DFT results

Crystal & Space group & Case & Functional & Remark & Net spin on all the C atoms [electrons] & Net spin on all the Si atoms [electrons] \\
\hline
4H-SiC & P6$_{3}$mc & silicon–carbon divacancy, 4H crystal, C and Si lattice sites both hexagonal, Q = +1, electron spin 3/2, roughly C3v defect geometry & PBEsol on HSE06 geometries & a state with opposed spins is lower; not HSE06's ground state; not a gapped ground state in this method & 2.71 & 0.29 \\